Calculated properties

Task: estimate the ωB97X-D3(BJ) result for the protolytic elimination of CH4 from Ga(CH3)(OH)2 + H2O to form Ga(OH)3 in the gas phase.
Answer: activation entropy at 298 K and 1 bar (from separated reactants, singlet path) -148.6 J/(mol K) and zero-point contribution to the activation enthalpy (from separated reactants, singlet path) -4.0 kJ/mol